Computed values

[GGA-PBEsol] GeSb2Te4, ultrathin sheet, in-plane strain: +0.75%, biaxial: mean NN distance = 2.958 angstrom, thickness t measured between outermost atomic centres = 10.87 angstrom, shortest Ge nearest-neighbour distance = 2.809 angstrom, distance from Ge to its farthest first-shell neighbor = 2.809 angstrom
[GGA-PBE] BInLa3 (Pm-3m, cubic), constrained to the La3InC lattice: mean NN distance = 2.839 angstrom, average distance from the B site to its 6 nearest neighbors = 2.622 angstrom
[PBE+D3(BJ)] SSe3Sn2 (P-3m1, trigonal), uniaxial ε_[1-100] = +2%, ε⊥ = 0: mean NN distance = 2.690 angstrom, shortest Se nearest-neighbour distance = 2.719 angstrom, distance from Se to its farthest first-shell neighbor = 2.745 angstrom
[GGA-PBE] Mg2S3Se2Zn3 (Cm, monoclinic), constrained to the Cd2Zn3S3Se2 lattice: mean NN distance = 2.459 angstrom, average distance from the Mg site to its 4 nearest neighbors = 2.536 angstrom
[GGA-PBE] AlAsBiIn (R3m, rhombohedral), constrained to the InAlAsSb lattice: mean NN distance = 2.570 angstrom, average distance from the Bi site to its 4 nearest neighbors = 2.755 angstrom
[LDA] Al7Mg (R-3m, rhombohedral), constrained to the GaAl7 lattice: mean NN distance = 2.803 angstrom, average distance from the Mg site to its 12 nearest neighbors = 2.873 angstrom
[GGA-PBEsol] Ba2BiSbO6 (P4/mmm), +3.6% shear strain between [001] and [110]: mean NN distance = 2.272 angstrom, shortest Bi nearest-neighbour distance = 2.149 angstrom, distance from Bi to its farthest first-shell neighbor = 2.275 angstrom
[GGA-PBEsol] Ga4Al2SbPAs4 (C2), +2% biaxial strain in the (001) plane, other dimensions held: mean NN distance = 2.478 angstrom, shortest Ga nearest-neighbour distance = 2.436 angstrom, distance from Ga to its farthest first-shell neighbor = 2.615 angstrom